DFT results

DFT (r2SCAN) run on ScPTe in P4/nmm, on the lattice of ScAsTe finished: avg. NN distance rNN = 2.860 Å, average distance from the P site to its 8 nearest neighbors = 2.795 Å